{"formula": "Zr2Ir3Cd2", "sg": "No. 166", "case": "-2.4% uniaxial strain along [1-100]", "xc": "PBEsol", "V/N [Å3/atom]": 18.3}
{"formula": "AuGeTaO5", "sg": "No. 15", "xc": "PBEsol", "ΔEf [eV atom⁻¹]": -1.70}
{"formula": "TiRh2Al3", "sg": "No. 123", "xc": "r2SCAN+rVV10", "ΔEf [eV atom⁻¹]": -0.90}
{"formula": "Rb2CP2", "sg": "No. 12", "xc": "rSCAN", "V/N [Å3/atom]": 32.8}